Calculations on a V(Nb)⁰ center in Ta2NbRu [Fm-3m] (32-atom cell, chemical potentials of the pure elements) with HSE06 (remark: doubtful: it includes the strain energy of another functional's geometry) yield a defect formation energy of 1.75 eV.

Calculations on a neutral Cu-on-In antisite in CuIn2AsTe2 [I-4m2] (30-atom cell, from the pure elements) with PET-OMAD-S (machine-learned potential) yield a defect formation energy of 1.03 eV.

With r2SCAN, we obtain for a V(Ti)⁰ center (next to 1 Ti, 12 Zn and 3 Zr) in ordered Zr0.25Ti0.75Zn2 [P3m1] (36-atom cell, chemical potentials of the pure elements) a defect formation energy of 2.28 eV.

With SevenNet-0 (machine-learned potential), we obtain for a V(P)⁰ center in BPSe4 [I-4] (30-atom cell, chemical potentials of the pure elements) a defect formation energy of 1.14 eV.

Calculations on a V(P)⁰ center (site 4 of 4) in GaAl7N4P4 [Cm] (48-atom cell, chemical potentials of the pure elements) with r2SCAN yield a defect formation energy of 1.96 eV.

With r2SCAN+D3(BJ), we obtain for a neutral Te-on-Mo antisite (site 1 of 2) in BaMo6Te6 [P-6] (26-atom cell, from the pure elements) a defect formation energy of 2.65 eV.

With MACE-MPA-0 (machine-learned potential), we obtain for a Se(Pb)⁰ center (next to 4 S and 2 Se) in ordered PbS0.25Se0.75 [P4/mmm] (32-atom cell, chemical potentials of the pure elements) a defect formation energy of 2.68 eV.

Calculations on an O(i)⁰ center in Sn3Si4C3 [P1] (30-atom cell, chemical potentials of the pure elements) with r2SCAN+D3(BJ)-ATM yield a defect formation energy of -3.03 eV.

With PBEsol, we obtain for a V(Mg)⁰ center (7-fold site) in Mg8Pd2Sn3 [Cmmm] (26-atom cell, chemical potentials of the pure elements) a defect formation energy of 1.26 eV.

With PBEsol, we obtain for a V(Pt)⁰ center (next to 2 Ni, 8 Pt and 2 Zn) in Pt6NiZn2 [Fmmm] (27-atom cell, chemical potentials of the pure elements) a defect formation energy of 1.66 eV.

With PBEsol, we obtain for a Ge(Hf)⁰ center in Hf2SnGeO8 [P2/m] (24-atom cell, chemical potentials of the pure elements) a defect formation energy of 5.79 eV.

Calculations on a V(Ga)⁰ center (site 2 of 2) in ordered Ga0.75Al0.25N [I-42m] (32-atom cell, chemical potentials of the pure elements) with PBEsol yield a defect formation energy of 7.23 eV.

With PBEsol, we obtain for a V(Sc)⁰ center (13-fold site) in Sc4RuAg3 [P4/mmm] (32-atom cell, chemical potentials of the pure elements) a defect formation energy of 3.32 eV.

With LDA, we obtain for a neutral Cd interstitial in Pb5CdS3Se3 [Pmm2] (24-atom cell, from the pure elements) (remark: doubtful: it includes the strain energy of another functional's geometry) a defect formation energy of 0.91 eV.

Calculations on a neutral Ge vacancy in GeSi3C3Sn [Pm] (32-atom cell, from the pure elements) with LDA (remark: doubtful: it includes the strain energy of another functional's geometry) yield a defect formation energy of 1.40 eV.

Calculations on a V(Al)⁰ center in CsCl-type YAl (32-atom supercell, Al-rich conditions) with r2SCAN yield a defect formation energy of 1.17 eV.

Calculations on a V(Al)⁰ center (next to 6 Al, 2 Co and 6 Ru) in RuCoAl2 [Pmm2] (24-atom cell, chemical potentials of the pure elements) with HSE06 (remark: doubtful: it includes the strain energy of another functional's geometry) yield a defect formation energy of 5.30 eV.

With PET-OMAD-S (machine-learned potential), we obtain for a V(W)⁰ center (site 2 of 3) in W3Si5C8 [Cm] (32-atom cell, chemical potentials of the pure elements) a defect formation energy of 2.37 eV.

With PET-OMat-S (machine-learned potential), we obtain for a neutral C interstitial in Ti4V2C3N3 [P3m1] (48-atom cell, from the pure elements) a defect formation energy of 5.14 eV.

With r2SCAN, we obtain for a Li(i)⁰ center in TlNiGaF6 [P312] (27-atom cell, chemical potentials of the pure elements) (remark: doubtful) a defect formation energy of -1.00 eV.

Calculations on a Sn(Si)⁰ center in Zr5Sn3Si [P6_3/mcm] (36-atom cell, chemical potentials of the pure elements) with HSE06 (remark: doubtful: it includes the strain energy of another functional's geometry) yield a defect formation energy of 1.28 eV.

Calculations on a H(i)⁰ center in SrMg3Ag2 [P6/mmm] (36-atom cell, chemical potentials of the pure elements) with PBEsol yield a defect formation energy of -0.44 eV.

Calculations on a C(S)⁰ center in V4ZnC2S [P-6m2] (32-atom cell, chemical potentials of the pure elements) with r2SCAN+rVV10 yield a defect formation energy of 1.38 eV.

Calculations on a Si(Sn)⁰ center (site 2 of 4) in ordered Sn0.4Si0.1Ge0.5 [Cm] (30-atom cell, chemical potentials of the pure elements) with SevenNet-l3i5 (machine-learned potential) yield a defect formation energy of 0.03 eV.

With PBEsol, we obtain for a V(P)⁰ center (site 2 of 3) in ordered GaP0.75Sb0.25 [R3m] (32-atom cell, chemical potentials of the pure elements) (remark: doubtful) a defect formation energy of 2.75 eV.

Calculations on a V(Br)⁰ center (2-fold site) in KBr3 [R-3m] (32-atom supercell, Br-rich conditions) with PBEsol yield a defect formation energy of 1.52 eV.

With HSE06, we obtain for a V(Si)⁰ center (9-fold site) in LaNi6Si4 [P-6m2] (33-atom cell, chemical potentials of the pure elements) (remark: doubtful: it includes the strain energy of another functional's geometry) a defect formation energy of 3.36 eV.

With LDA, we obtain for a V(Zn)⁰ center in ordered Mg0.5Zn0.5O [P6_3mc] (32-atom cell, chemical potentials of the pure elements) (remark: doubtful: it includes the strain energy of another functional's geometry) a defect formation energy of 6.26 eV.

Calculations on a V(Mo)⁰ center (site 4 of 5) in Mo12PtSi3 [Pmmm] (32-atom cell, chemical potentials of the pure elements) with PET-OMAD-S (machine-learned potential) yield a defect formation energy of 2.54 eV.

With PBEsol, we obtain for an Al(Ir)⁰ center in Hf2IrAl3 [P6_3/mmc] (36-atom cell, chemical potentials of the pure elements) a defect formation energy of 1.46 eV.

Calculations on a H(i)⁰ center in SrPdF6 [R-3] (32-atom cell, chemical potentials of the pure elements) with r2SCAN yield a defect formation energy of -1.02 eV.

Calculations on a V(Rh)⁰ center in CaYRh2 [P4/mmm] (32-atom cell, chemical potentials of the pure elements) with PBEsol yield a defect formation energy of 0.85 eV.